Simulation summary

Formula  System  Method  Remark  Stable charge state at the a-HfO2 VBM [e]  Stable charge state with the Fermi level at the conduction band minimum of a-HfO2 [e]
V_O defect in the interface region of a-HfO2 on a-SiO2  within non-crystalline SiO2, 1.5 Å from interface no. 1  HSE  one site in one model; shallow levels aren't counted; the carrier is trapped on other atoms nearby  2  -2
interstitial O near the interface of amorphous HfO2 on amorphous Al2O3  5.5 Å into the amorphous Al2O3 from interface 1, bonded to 1 Al + 1 O at charge +1, bonded to 3 Al at charge -2  HISS  one site in one model; shallow levels aren't counted  1  -2